DFT results

LiCa2AgBr6 (R3) by PBEsol0+SOC → computed minimum direct band gap 5.165 eV
InAl3Ga2N6 (Cm), +3% biaxial strain in the (001) plane, other dimensions held by DFT (PBEsol) → energy relative to the unstrained structure 27.61 meV atom⁻¹, avg. in-plane stress (+ = tension) 12.03 GPa
AlTe (R-3m), started as C2/m by r2SCAN+D3(BJ) → V/N 31.3 Å3/atom
Li3AgGe2O6 (P21) by CAM-B3LYP → computed minimum direct band gap 6.212 eV
Hf3ZrGa2C2 (P3m1) by SCAN (remark: doubtful: it includes the strain energy of another functional's geometry) → ΔE_f -0.85 eV atom⁻¹
K2AuCuS2 (C2/m) by DFT (PBEsol) → K_0 19 GPa
ScAuAg2 (P4mm) by HSE06 hybrid DFT → V/N 18.7 Å3/atom
Cs2AlH5 (P4/mmm) by HSE12 (remark: without LO-TO splitting) → ω_max(Γ) 1526 cm-1
KCuF2 (R-3m) by HSE06 hybrid DFT → V/N 21.6 Å3/atom
CdAs2 (I4122), -0.75% uniaxial strain along [110] by HSE06 hybrid DFT → computed minimum direct band gap 1.482 eV, energy relative to the unstrained structure 0.313 meV atom⁻¹, σ_uniaxial (tensile > 0) -0.509 GPa
ScRuNiIn (F-43m) by r2SCAN meta-GGA → crystal density 8.425 g/cc, ⟨d_NN⟩ 2.735 Å, lattice parameter a 6.316 Å, avg. NN distance at the Ru site (8 neighbors) 2.735 Å
YAgPb2S4 (P2/m) by r2SCAN meta-GGA → computed minimum direct band gap 1.637 eV
Cu3VS3Se (R3m), +1.5% uniaxial strain along [11-20] by HSE06 hybrid DFT → computed band gap E_g 1.92 eV
AuHg2BSe4 (I-4) by DFT (PBEsol) → V/N 23.4 Å3/atom
CdAsSe3 (R-3) by r2SCAN+D3(BJ) → electron effective mass m* 0.20 m0
Al3Ga2As5 (Imm2) by WC → V/N 23.0 Å3/atom